First-principles data

compound & space group & case & functional & remark & result \\
\hline
Ni3Au4 & I4/mmm, No. 139 & uniaxial strain ε = +1.2% along [100] & DFT (PBEsol) & - & N(E) within ~0.2 eV of EF 0.954 states/eV per atom; electron spin polarization in an energy window around EF -39.02 %; maximum site-projected spin moment 0.470 μB; strain energy Es 0.119 meV per atom; σ (uniaxial, tension positive) 0.387 GPa \\
IrAgCu2Ga4 & P3m1, No. 156 & using the IrAgCu2Al4 cell parameters & mBEEF & - & N(E) within ~0.2 eV of EF 0.215 states/eV per atom \\
Hf3FeRh2 & P4/mmm & +2.4% biaxial strain in the (001) plane & DFT (PBEsol) & - & N(E) within ~0.2 eV of EF 0.813 states/eV per atom; electron spin polarization in an energy window around EF 10.95 %; maximum site-projected spin moment 0.903 μB; half-trace of the in-plane stress tensor (compression negative) -0.469 GPa \\
HfCu4Zn & F-43m, No. 216 & - & DFT (r2SCAN) & - & N(E) within ~0.2 eV of EF 0.172 states/eV per atom; G_VRH 70.76 GPa; Young's modulus (Voigt–Reuss–Hill average) 184.1 GPa; elastic stiffness constant C11 226.1 GPa; elastic stiffness constant C12 118.0 GPa; elastic stiffness constant C44 84.75 GPa \\
Au7Al3 & C2/m & - & DFT (PBEsol) & - & N(E) within ~0.2 eV of EF 0.244 states/eV per atom \\
WAs2 (tungsten diarsenide) & C2/m, No. 12 & +0.8% (001) biaxial strain & DFT (PBEsol) & - & N(E) within ~0.2 eV of EF 0.405 states/eV per atom; strain energy Es 1.897 meV per atom; half-trace of the in-plane stress tensor (compression negative) 2.310 GPa \\
NbSn2Se2S4 & C2/m, No. 12 & -1.5% (001) biaxial strain & rVV10 & - & N(E) within ~0.2 eV of EF 0.300 states/eV per atom; strain energy Es 3.149 meV per atom; half-trace of the in-plane stress tensor (compression negative) -1.465 GPa \\
CaPt2AlGa & P4/nmm & - & hybrid DFT (HSE06) & - & N(E) within ~0.2 eV of EF 0.321 states/eV per atom \\
Nb5Ag3 & Cmm2, No. 35 & - & DFT (PBEsol) & - & N(E) within ~0.2 eV of EF 0.797 states/eV per atom \\
V3Ir2 & P4/mmm, No. 123 & - & DFT (r2SCAN) & - & N(E) within ~0.2 eV of EF 0.962 states/eV per atom \\
Au3Ag4In2 & C2/m, No. 12 & - & DFT (PBEsol) & - & N(E) within ~0.2 eV of EF 0.302 states/eV per atom; G_VRH 26.85 GPa; Young's modulus (Voigt–Reuss–Hill average) 75.02 GPa; Poisson's ratio from the Hill-averaged bulk and shear moduli 0.397; longitudinal wave velocity of the polycrystalline aggregate 3.469 km s⁻¹; transverse sound velocity vt of the polycrystalline aggregate 1.433 km s⁻¹ \\
BaPbCoGe2 & I4mm & - & DFT-LDA & - & N(E) within ~0.2 eV of EF 0.518 states/eV per atom \\
Ta2MoS4Se2 & P3m1, No. 156 & - & BEEF-vdW & - & N(E) within ~0.2 eV of EF 0.631 states/eV per atom \\
MoAu4 & I4/mmm, No. 139 & - & DFT (r2SCAN) & - & N(E) within ~0.2 eV of EF 0.421 states/eV per atom \\
W4Mo3 & I4/mmm, No. 139 & uniaxial strain ε = +1% along [110] & TASK & doubtful & N(E) within ~0.2 eV of EF 0.415 states/eV per atom \\
CoPt5Zn4 & P4/mmm, No. 123 & - & r2SCAN+rVV10 & - & N(E) within ~0.2 eV of EF 0.322 states/eV per atom; electron spin polarization in an energy window around EF -28.97 %; maximum site-projected spin moment 2.244 μB \\
AuCuZn2 & Pmmn & - & vdW-DF3-opt1 & - & N(E) within ~0.2 eV of EF 0.294 states/eV per atom \\
NiAs-type titanium monoantimonide & - & - & BEEF-vdW & - & N(E) within ~0.2 eV of EF 0.891 states/eV per atom \\
Au2In2Sb & P-3m1, No. 164 & - & PBEsol+D3 & doubtful & N(E) within ~0.2 eV of EF 0.382 states/eV per atom \\
rock-salt tin antimonide & - & - & DFT (PBEsol) & - & N(E) within ~0.2 eV of EF 0.446 states/eV per atom; average electron speed at the Fermi level 13.61 10⁵ m/s; G_VRH 28.47 GPa; Young's modulus (Voigt–Reuss–Hill average) 73.65 GPa; Poisson's ratio from the Hill-averaged bulk and shear moduli 0.293; longitudinal wave velocity of the polycrystalline aggregate 3.711 km s⁻¹ \\
Al8Sn & I4/mmm & - & r2SCAN+rVV10 & - & N(E) within ~0.2 eV of EF 0.384 states/eV per atom \\
Co5Ni3 & Cmmm, No. 65 & +2.25% axial strain along [100] at fixed cross-section & DFT (PBEsol) & - & N(E) within ~0.2 eV of EF 1.132 states/eV per atom; electron spin polarization in an energy window around EF -73.61 %; maximum site-projected spin moment 1.670 μB; strain energy Es 4.960 meV per atom; σ (uniaxial, tension positive) 6.702 GPa \\
PtPd2Ni6 & C2/m & - & hybrid DFT (HSE06) & - & N(E) within ~0.2 eV of EF 0.313 states/eV per atom; electron spin polarization in an energy window around EF -40.48 %; maximum site-projected spin moment 1.198 μB \\
monoclinic tantalum(IV) telluride & C2/m, No. 12 & - & rev-vdW-DF2 & - & N(E) within ~0.2 eV of EF 0.379 states/eV per atom \\